Computed values

rev-vdW-DF2 predicts that the reaction SiH2I2* → SiHI2* + H* on Si-terminated tetragonal MoSi2(112) precovered with 5.6 I per nm² (1.24 nm² cell) (remark: this method missed its lab check on clean surfaces' barriers; the barrier may be far too high, as the path may not begin at the reactant's lowest pose; the surface itself rearranges; the layer rearranges into a higher form than its reference, and a lower one may exist; the search may have missed a lower arrangement of the layer; the clean surface was searched harder than the layer) has a coverage-induced shift of the transition-state energy from its clean-surface value, both relative to the gas phase of 1.38 eV. rev-vdW-DF2 predicts that the reaction (CH3)2NNH2* → N(CH3)2* + NH2* on Rh(111) precovered with 1.3 hfac per nm² (1.57 nm² cell, hfac: hexafluoroacetylacetonate) (remark: this method missed its lab check on clean surfaces' barriers; the clean surface's cell may differ in width) has a coverage-induced shift of the transition-state energy from its clean-surface value, both relative to the gas phase of -0.25 eV.